[r2SCAN] Rb₂LiNiF₆ [Fm3̄m]: density of states within about 0.2 eV of the Fermi level = 0.431 states/eV per atom, spin polarisation near the Fermi level = 100 %, largest spin moment on one atom = 0.981 μB
[N12] Zn₂Sn₂As₃P [C2]: volume = 24 Å³ per atom